{"formula": "5H-CaAlSi", "case": "zirconium incorporated on the calcium sublattice (Zr_Ca) (site 3 of 3), 1 of 15 replaced", "xc": "r2SCAN meta-GGA", "D(E) averaged from about 0.4 eV below to about 0.4 eV above E_F [states/eV per atom]": 0.312}
{"formula": "RhPdIn2", "sg": "No. 123", "case": "tin incorporated on the indium sublattice (Sn_In), 1 of 16 replaced", "xc": "rMS-RPBEl", "D(E) averaged from about 0.4 eV below to about 0.4 eV above E_F [states/eV per atom]": 0.457}
{"formula": "Cu3Al", "sg": "No. 59", "case": "nickel incorporated on the copper sublattice (Ni_Cu) (site 2 of 2), 1 of 24 replaced", "xc": "r2SCAN meta-GGA", "D(E) averaged from about 0.4 eV below to about 0.4 eV above E_F [states/eV per atom]": 0.302}
{"formula": "Ag7Cu2", "sg": "No. 12", "xc": "OFR2", "remark": "doubtful", "D(E) averaged from about 0.4 eV below to about 0.4 eV above E_F [states/eV per atom]": 0.262}